Within GGA-PBEsol, CuAlCo5 (I4mm, #107) ((001) in-plane biaxial strain of -0.8%) is found to have a net moment of 0.92 μB per atom.

Within GGA-PBEsol, InAgPd2Sc4 (R-3m, #166) (ε_biax = +1% in the (11-20) plane, all other strains zero) is found to have a density of states within about 0.2 eV of the Fermi level of 0.730 states/eV per atom, an energy relative to the unstrained cell of 2.422 meV/atom and a mean in-plane stress, positive in tension of 2.141 GPa.

Zn3SeTe2 (I-4m2, #119) was studied in PET-MAD-S 1.6 (machine-learned potential) (remark: without LO-TO splitting), where its top optical phonon equals 204 cm⁻¹.

Within BEEF-vdW, ordered Mg0.6Zn0.4S0.4Te0.6 (Imm2, #44) is found to have an energy of formation of -0.88 eV per atom.

Within MACE-MPA-0 (machine-learned potential), PbBi2CuO6 (R3, #146) is found to have an elastic constant C11 of 131.7 GPa, an elastic constant C12 of 103.6 GPa, an elastic constant C13 of 50.49 GPa, an elastic constant C33 of 91.36 GPa and an elastic constant C44 of 15.92 GPa.

Mo5TiTa2 (I4/mmm, #139) was studied in GGA-PBEsol, where its lowest optical phonon at the zone centre (negative if imaginary) equals 129.3 cm⁻¹.

Mo5Ti3 (Im-3m, #229) (in the V3Mo5 lattice) was studied in SevenNet-l3i5 (machine-learned potential), where its longitudinal speed of sound in a polycrystal equals 6.202 km/s, its transverse speed of sound in a polycrystal equals 2.212 km/s and its elastic Debye temperature equals 303.5 K.

AuPt3Hf4 (Pm, #6) was studied in SevenNet-0 (machine-learned potential) (remark: without LO-TO splitting), where its top optical phonon equals 130 cm⁻¹.

Within SCAN, Cr2Ir (Cmcm) (remark: doubtful: the average over energy may be far from the value at the Fermi level itself, and can even change the other way) is found to have a density of states within about 0.2 eV of the Fermi level of 1.041 states/eV per atom.

Within DFT-LDA, NbV2CrN4 (R3m, #160) is found to have a density of states within about 0.2 eV of the Fermi level of 0.768 states/eV per atom, a spin polarisation near the Fermi level of 2.01 % and a largest spin moment on one atom of 2.266 μB.

Within BEEF-vdW, Zr2OF5 (I4/mmm) is found to have a density of states within about 0.2 eV of the Fermi level of 0.529 states/eV per atom.

MoAs2 (Cmc21) was studied in PBEsol+DMFT, where its largest lasting moment of a d shell in the paramagnet equals 0.030 μB, its largest instantaneous moment of a d shell equals 1.732 μB and its mass enhancement of the quasiparticles equals 1.111.

AlZnNi4Ti2 (P-3m1, #164) was studied in SevenNet-0 (machine-learned potential), where its volume equals 13.4 Å³ per atom.

CuNi (P3m1, #156) (at p = 2 GPa) was studied in GGA-PBEsol, where its calculated band gap equals 0.00 eV.

CaPdSe2O6 (C2/c) was studied in SevenNet-l3i5 (machine-learned potential) (remark: without LO-TO splitting), where its top optical phonon equals 812 cm⁻¹.

Within GGA-PBEsol, Cu3CoHf4 (Pmm2, #25) is found to have a volume of 16.2 Å³ per atom.